Calculated properties

| crystal | case | method | remark | smaller reactive Mo-N separation at the transition state [Å] | longer reacting Mo-N distance at the transition state [Å] | reacting Mo-Mo distance at the TS [Å] |
|---|---|---|---|---|---|---|
| clean Mo(110) surface | reaction Mo(NMe2)4 → Mo(NMe2)3* + NMe2* (Mo(NMe2)4 = tetrakis(dimethylamido)molybdenum) at a full inhibitor layer of acetic acid (bound by AcOH → C2H3O* + O* + ½ H2; 3.9 per nm²), 1.54 nm² cell | r2SCAN+rVV10 | the inhibitors move aside, over an unknown barrier | 2.23 | 2.69 | 3.68 |